Computed values

crystal, symmetry, functional, average atomic basin volume of nickel from Bader analysis [Å^3], average atomic basin volume of zinc from Bader analysis [Å^3]
orthorhombic Ni-Zn compound NiZn6, "Cmcm, no. 63", r²SCAN, 13.1, 14.0